{"compound": "a-InGaZnO4 (low density, 5.24 g/cc)", "system": "O atom (bonded to 1 In, 1 Ga and 1 Zn; 2.95 Å from the defect) at an O vacancy holding two H (charge 0; as two H on metals; the missing O was bonded to 2 Ga and 1 Zn; nearest metals Ga at 1.9 Å, Zn at 2.1 Å, Ga at 2.2 Å, In at 3.4 Å and Ga at 3.7 Å)", "method": "r2SCAN", "remark": "such values missed their lab check; a learned potential made the glass", "¹⁷O QCC (C_Q) [MHz]": 5.50, "ηQ": 0.30}
{"compound": "(2×1)-reconstructed Si(100) surface with one Si–OH and one Si–H per dimer, all Si–OH on the same side of the row", "system": "Cl atom (bonded to Al; accepting an H bond from O) of intact adsorbed AlMe2Cl, adsorbed at an areal density of 0.85/nm²", "method": "PBEsol ΔSCF on r²SCAN+rVV10 geometries", "remark": "not checked against measurements", "core-level Cl 2p3/2 binding-energy shift (relative to Cl bonded to Al in gaseous AlMe2Cl) [eV]": -2.20}
{"compound": "w-AlN:La with La at 8.33% of cation sites", "system": "(0001) film, equibiaxial strain 0%, one SQS realization, cell contents Al44La4N48", "method": "r²SCAN+rVV10", "remark": "not checked against measurements", "basal-plane static dielectric constant at fixed strain": 9.44, "ε33^S (static)": 11.33}
{"compound": "reaction NiCp(NO)* → Ni(cyclo[CCHCHCHCH])(NO)* + H* on Ni-terminated δ-Ni2Si(100) (axes b < a < c)", "method": "RPBE//rev-vdW-DF2", "activation barrier relative to the adsorbed reactant [eV]": 1.22, "Ea,app (from the gas-phase reactant) [eV]": -0.12}
{"compound": "amorphous SiO2 with 4.1 F per nm²", "system": "etch step (*O)2SiF2 + CF4(g) → (*O)SiF3 + *OCF3 (CF4 breaking the Si-O back bond), at the Si that starts bonded to F at 1.56, F at 1.58, O at 1.60 and O at 1.61 Å, whose 1.61 Å bond breaks, 1.45 nm² cell", "method": "r²SCAN+rVV10", "remark": "one patch of a glass that a learned potential made; one site of one small amorphous model; the surface is metastable, as it has a lower form; charges from the smooth valence density", "Bader charge of the reacting O atom at the transition state [e]": -1.55, "Bader charge of the reacting Si atom at the transition state [e]": 3.29, "Bader charge of the reacting C atom at the transition state [e]": 2.59, "Bader charge of the reacting F atom at the transition state [e]": -0.81}
{"compound": "bare Ru(0001)", "system": "N atom (bonded to N) of intact adsorbed N2, coverage 0.99 per nm²", "method": "RPBE ΔSCF on r²SCAN+rVV10 geometries", "N 1s XPS peak position on a Fermi-referenced binding-energy scale calibrated with one measured line [eV]": 398.54}
{"compound": "zinc-blende InP", "space_group": "F-43m", "system": "interstitial Na, in the lowest form on its migration path", "method": "HSE06", "remark": "the same calculation in r2SCAN missed its lab check", "diagonal component of the isotropic elastic dipole tensor, P11 = P22 = P33 (charge state +1, EF at VBM, positive for lattice expansion) [eV]": 7.2}
{"compound": "(001) face of bare monoclinic WO3", "system": "ordered monolayer of the carboxylic acid C13H26O2 (R-COOH → RCOO* + H*, R = dodecyl, H* on a surface anion), surface density 3.69 molecules per nm², 2 in each cell", "method": "rev-vdW-DF2", "remark": "this kind of calculation missed its lab check; such changes were mostly too negative; protons moved, so the layer isn't quite the equation's product", "work function shift relative to the uncoated surface, from the vacuum potential step in the absence of band bending [eV]": -1.91}
{"compound": "amorphous oxide of In and Zn in the atomic ratio 1:3", "system": "In atom (bonded to 5 O; 3.96 Å from the defect) at interstitial H (charge -1; as H on metal; nearest metals Zn at 1.6 Å, Zn at 1.9 Å, In at 2.7 Å, Zn at 2.9 Å and Zn at 2.9 Å)", "method": "HSE06 on r²SCAN geometries", "remark": "such values missed their lab check, which had only other elements; a learned potential made the glass; usually not the lowest form at this charge; includes a lasting rearrangement of the glass", "¹¹⁵In NQCC (C_Q) [MHz]": -127}
{"compound": "bare Mo(110) surface", "system": "reaction [O]* + MoO2Cl2 → Cl* + [O]MoO2Cl* at a full inhibitor layer of butanoic acid (bound by nPrCOOH → C4H7O* + O* + ½ H2; 3.9 per nm²), 1.54 nm² surface unit cell, gas-phase pressure of 10 Pa", "method": "transition-state theory on rev-vdW-DF2//r²SCAN+rVV10", "remark": "not checked against measurements; with estimated vibrations", "Arrhenius activation energy Ea with the adsorbed state as initial state, T = 400 °C [eV]": 0.68, "decadic logarithm of the rate coefficient in s⁻¹ for reaction out of the adsorbed state at 400 °C": 8.1, "log10(k_rev/s⁻¹) at 400 °C": 3.8, "log10 of the forward rate per site in s⁻¹ at 400 °C, ignoring the reverse reaction": 0.0}
{"compound": "the gas-phase reaction HfCp2Me2 + HF → HfCpMe2F + CpH", "method": "transition-state theory on ωB97M-V//PBE0-D3(BJ)", "remark": "not checked against measurements; the barrier from the reactants' complex may be much higher", "log10 of the reaction frequency per molecule (s⁻¹) in 100 Pa of co-reactant at 200 °C": -3.9, "log10 of the reaction frequency per molecule (s⁻¹) in 100 Pa of co-reactant at 300 °C": -2.7, "log10 of the reaction frequency per molecule (s⁻¹) in 100 Pa of co-reactant at 400 °C": -1.8}
{"compound": "a-HfO2 with a surface OH coverage of 6.7 per nm²", "system": "reaction O-H* + AlMe2(OiPr) → O-AlMe2* + iPrOH (AlMe2(OiPr) = isopropoxodimethylaluminium), cell footprint 1.19 nm²", "method": "r²SCAN+rVV10", "remark": "one patch of a glass that a learned potential made", "dTS(H–O) of the bond formed in the reaction [Å]": 1.19, "dTS(Al–O) of the bond formed in the reaction [Å]": 1.83, "O–H separation at the saddle point for the bond that breaks [Å]": 1.23, "Al–O separation at the saddle point for the bond that breaks [Å]": 1.84, "lower bound on the saddle-point imaginary frequency [cm-1]": 253, "zero-point vibrational energy (ZPVE) correction to the transition-state energy vs separated reactants [eV]": 0.00}
{"compound": "H interstitial near the amorphous SiO2/amorphous InGaZnO4 interface", "system": "distance to interface 1 = 1.0 Å, in a-InGaZnO4, CN(O) = 1 at q = +1, CN(Ga) = 2 at q = -1", "method": "TASK", "remark": "one site in one model; one charge is only metastable; the same calculation in HSE06 missed its lab check", "+1/0 CTL referenced to the VBM of amorphous InGaZnO4 [eV]": 4.78}
{"compound": "bare alpha-Al2O3 (0001)", "system": "C atom (bonded to 3 H and C; one of 2 alike) of intact adsorbed iPrOH, adsorbed at an areal density of 0.73/nm²", "method": "r²SCAN on r²SCAN+rVV10 geometries", "C Bader charge (ground state) [e]": 0.01, "C Bader charge (core-hole state, incl. hole charge) [e]": -1.14, "adsorbate Bader electron gain in the core-hole state (overstates charge transfer)": 0.07, "CLS_max − CLS_min for C 1s over like atoms (initial state) [eV]": 0.18}
{"compound": "SiH3 adsorbed on Ni/Si-terminated NiSi(111)", "system": "1.16 nm² of surface per periodic cell", "method": "r²SCAN+rVV10//rev-vdW-DF2", "remark": "not checked against measurements", "integral formation energy per adsorbate at 6.9 nm⁻², SiH4(g)/H2(g) references [eV]": -0.58, "integral formation energy per adsorbate at 7.8 nm⁻², SiH4(g)/H2(g) references [eV]": -0.48, "integral formation energy per adsorbate at 8.6 nm⁻², SiH4(g)/H2(g) references [eV]": -0.25, "integral formation energy per adsorbate at 10.4 nm⁻², SiH4(g)/H2(g) references [eV]": 0.22}
{"compound": "(111) surface of cubic bixbyite In2O3, initially clean, following adsorption of 6.8 HF nm⁻²", "system": "simulation cell with a 1.78 nm² cross-section parallel to the surface", "method": "r²SCAN+rVV10", "remark": "a rebuilt layer, which a real surface needn't reach", "average Bader atomic charge before the modification, for lifted surface O bonded to 2 of the added H [e]": -1.26, "average Bader charge after modification on lifted surface O bonded to 2 added H [e]": -1.22, "initial mean length of the O–In back bonds that survive modification, for surface O that ends up lifted and bonded to 2 added H [Å]": 2.153, "mean d(O–In) of intact back bonds after modification (lifted surface O bearing 2 added H) [Å]": 2.235}